| compound | space group | theory | result |
|---|---|---|---|
| Mg$_{2}$FeO$_{3}$ | Cm | r2SCAN+U | average atomic basin volume of magnesium from Bader analysis 4.5 Å^3; average atomic basin volume of iron from Bader analysis 9.1 Å^3; average atomic basin volume of oxygen from Bader analysis 13.2 Å^3 |
| SrAgPoF | P4/nmm | r²SCAN | average atomic basin volume of strontium from Bader analysis 18.6 Å^3; average atomic basin volume of silver from Bader analysis 21.9 Å^3; average atomic basin volume of polonium from Bader analysis 40.5 Å^3; average atomic basin volume of fluorine from Bader analysis 14.9 Å^3 |